Computed values

With DFT-LDA, we obtain for tetragonal Ti-Ir-Ru-Sn compound TiIrRuSn (I-4m2, no. 119) an E_f of -0.5 eV atom⁻¹.
With DFT (PBEsol), we obtain for tetragonal Hf-Zn-Ga compound Hf2ZnGa (P4/mmm, no. 123) a density of electronic states g(E) within roughly 0.2 eV on either side of the Fermi level of 0.713 states/eV per atom, a ⟨v_F⟩ of 3.683 10⁵ m/s, a G_VRH of 50.78 GPa, an isotropic Young's modulus in the Voigt–Reuss–Hill (VRH) scheme of 133.7 GPa, an elastic tensor component C11 of 165.9 GPa and an elastic tensor component C12 of 97.92 GPa.